Simulation summary

Q: What does PBEsol give for orthorhombic ScAlGa (Imma)?
A: The average nearest-neighbor distance around Ga (CN = 6) is 2.637 Å.

Q: What does PBEsol give for YSc4Ga2N7 (Cm)?
A: The average nearest-neighbor distance around Ga (CN = 6) is 2.231 Å.

Task: estimate the PBEsol result for orthorhombic Y$_{2}$Sc$_{2}$InGa$_{2}$N$_{7}$ (Imm2).
Answer: average nearest-neighbor distance around Ga (CN = 6) 2.215 Å